{"formula": "the gas-phase dissociative electron attachment e⁻ + TiCl3Br → TiCl2Br + Cl⁻", "xc": "B2GP-PLYP-D3(BJ)//ωB97X-D3(BJ)", "remark": "not checked against measurements", "thermochemical threshold Eth(0 K) [eV]": 0.54}
{"formula": "aqueous conversion of [Nb(O2)2(OH)(H2O)3] (distorted dodecahedral, singlet, ligand bound by 4 O) to [Nb(HO2)(O2)(OH)2(H2O)2] (pentagonal bipyramidal, singlet, ligand bound by 3 O, protonated at O)", "case": "balanced by liquid water; ligand, in any protonation state: peroxide", "xc": "ωB97M-V/SMD//B3LYP-D4 with no outer waters", "remark": "not checked against measurements", "standard ΔG at 25 °C [kJ/mol]": 19.7}
{"formula": "α-Si3N4", "case": "As interstitial, in the growth that favours it most, with chemical potentials relative to the elements of 0 eV for As", "xc": "r2SCAN with HSE06 band edges", "remark": "a lower state may be missing; not checked against measurements", "formation energy E_f of the defect with charge +2 for a Fermi level at the top of the valence band [eV]": 0.83, "formation energy E_f of the defect with charge +1 for a Fermi level at the top of the valence band [eV]": 2.98, "formation energy E_f of the defect with charge 0 for a Fermi level at the top of the valence band [eV]": 5.73, "formation energy E_f of the defect with charge -1 for a Fermi level at the top of the valence band [eV]": 9.27, "formation energy E_f of the defect with charge -2 for a Fermi level at the top of the valence band [eV]": 14.23, "formation energy E_f of the defect with charge -3 for a Fermi level at the top of the valence band [eV]": 19.47}
{"formula": "fluorinated m-HfO2(-111) with 18.3 F/nm²", "case": "reaction HfBr* + F* + SiBr4(g) → HfBr2* + SiFBr3(g) at a top Hf atom (originally bonded to already come out onto the surface, 6.3 Å from its site, and has 6 F), in a rebuilt form of the surface, 1.31 nm² cell", "xc": "ωB97M-V//r2SCAN+rVV10", "remark": "not checked against measurements; the surface has many rebuilt forms, and lower ones may exist; the surface is metastable, as it has a lower form", "reaction energy for uptake of the ligand [eV]": -0.29}
{"formula": "non-crystalline SiO2 with 4.1 surface OH groups per square nanometer", "case": "reaction O-H* + MoO2Cl2 → O-MoO2Cl* + HCl at a full inhibitor layer of benzotriazole (bound by benzotriazole + OH* → C6H4N3* + H2O; 2.1 per nm²), less one molecule per cell,, 1.45 nm² cell, gas at 10 Pa", "xc": "transition-state theory on ωB97M-V//r2SCAN+rVV10", "remark": "not checked against measurements; one patch of a glass that a learned potential made; the reference layer relaxed to a lower form; the slab has a lower form; with estimated vibrations", "log₁₀ of the net reaction rate per surface site (s⁻¹) at 250 °C, side reactions ignored": -3.5, "log₁₀ of the net reaction rate per surface site (s⁻¹) at 400 °C, side reactions ignored": -2.9, "log₁₀ of the net reaction rate per surface site (s⁻¹) at 550 °C, side reactions ignored": -2.4}
{"formula": "H/Si0.5Ge0.5(100)-(2×1) with two H per dimer, one on each atom", "case": "surface Si atom (bonded to H and 2 Ge, and to Cl of the adsorbate; 0.8 Å above the adsorbate-free surface's top heavy atom) beside reacted ClF3 (split into Cl (on Si) and 3 × F (on Si)), coverage 0.82 per nm²", "xc": "HSE06 ΔSCF on r2SCAN+rVV10 geometries", "remark": "one random arrangement of the alloy; other products may be lower", "Si 2p3/2 core-electron binding energy (CEBE) from the adsorbate-free substrate's vacuum level on a scale anchored to one measured line [eV]": 105.04, "binding energy offset of the silicon 2p3/2 photoemission peak from the substrate's own peak [eV]": 1.04}
{"formula": "bare silicon (001) surface with a 2×1 reconstruction", "case": "band of the wag of PH2 bonded to Si (one mode per cell) at the reacting site after the step PH3(g) → PH2* + H* (at the two atoms of one dimer (bare Si and bare Si)), 2.4 nm² cell", "xc": "r2SCAN+rVV10", "remark": "the product may have lower forms", "harmonic wavenumber [cm⁻¹]": 643}
{"formula": "one Sb atom on free-standing monolayer h-BN with a 21.8° tilt boundary of pentagons and heptagons, with B-B bonds", "case": "where it lands from above", "xc": "r2SCAN+rVV10", "remark": "this method missed its lab check", "vertical displacement from the sheet midplane, upward positive [angstrom]": 2.47}
{"formula": "reaction cyclo[CH(SiH)CHCHCHCH]* → cyclo[CH(Si)CHCHCHCH]* + H* on Ni/Si-terminated NiSi(010) (axes b < a < c)", "xc": "rev-vdW-DF2", "remark": "not checked against measurements", "energy of reaction with all species adsorbed separately [eV]": 0.36}
{"formula": "gaseous VCl3(NCO)⁺", "case": "singlet, cation of: trichloro(isocyanato)vanadium", "xc": "ωB97X-D3(BJ)", "central atom–ligand distance d(V–Cl) [angstrom]": 2.054, "vanadium–nitrogen distance [angstrom]": 1.720, "angle Cl-V-Cl [deg]": 110, "Cl–V–N interatomic angle [deg]": 109}
{"formula": "carbon-depositing step CHC* → CH* + C* on mixed aluminum/nickel-terminated NiAl(110)", "xc": "rev-vdW-DF2", "remark": "this method missed its lab check; the saddle has no imaginary mode on a rigid slab", "transition-state energy relative to the adsorbed reactant [eV]": 1.48}
{"formula": "cyclo[CH(SiCl)CHCHCHCH] adsorbed on Si-terminated tetragonal MoSi2(112)", "xc": "rev-vdW-DF2", "remark": "the surface itself rearranges", "total net Bader charge summed over the adsorbate atoms [e]": -2.29, "work function change upon adsorption at one adsorbate per 1.24 nm² [eV]": -0.12, "highest harmonic vibrational frequency of the adsorbate [cm⁻¹]": 2973}
{"formula": "second intermediate in the aqueous cleavage of the B-O bond of B(OH)2-OSi(OH)3 (a cluster model of borosilicate glass) by NH3", "case": "3 further explicit waters, etchant at 1 mol/L, associative path; at this point: adduct", "xc": "B3LYP-D4/C-PCM", "length of the B–O bond to the leaving group [angstrom]": 1.573, "new-bond length d(B–N) [angstrom]": 1.602, "entering group–reaction centre–leaving group bond angle [deg]": 104}
{"formula": "O-site N dopant in amorphous InGaZnO (In/Ga/Zn = 1/4/1)", "case": "at an O site originally bonded to Ga at 1.80 Å, Ga at 1.81 Å, Ga at 2.03 Å", "xc": "DD-PBE0", "remark": "a learned potential made the glass; not checked against measurements, and a related check on crystals missed; one site in one model; includes a lasting rearrangement of the glass", "transition level (-1/+1) below Ec [eV]": 1.09, "transition level (-1/+1) above Ev [eV]": 2.87}
{"formula": "hydroxylated w-ZnO(0001) with a bridging OH coverage of 5.6 nm⁻²", "case": "O atom (in C5H7O2; bonded to C, and to Zn of the surface; one of 2 alike) of reacted acetylacetone (enol) (split into C5H7O2 (on Zn) and H (on O)), coverage 0.92 per nm²", "xc": "HSE06 ΔSCF on r2SCAN+rVV10 geometries", "remark": "not checked against measurements; the slab has an unscreened polarization field; other products may be lower", "O 1s core-electron binding energy (CEBE) shift referenced to O attached to C in an isolated Hacac molecule [eV]": -2.27}
{"formula": "single F-for-Ti substitution 1.3 Å under the Al-terminated (110) face of γ-phase TiAl", "case": "indices of the four-atom cell, F relaxes off the site", "xc": "rev-vdW-DF2", "remark": "metastable, as a structure with a displaced host atom lies lower", "vertical offset of F above the highest atoms of the clean substrate [angstrom]": 0.31, "off-site displacement of F [angstrom]": 2.22, "distance from the fluorine atom to its nearest aluminum neighbor [angstrom]": 1.84, "distance from the fluorine atom to its nearest titanium neighbor [angstrom]": 2.08, "net charge on fluorine (Bader partitioning) [e]": -0.91, "largest shift in a host atom's position [angstrom]": 0.49}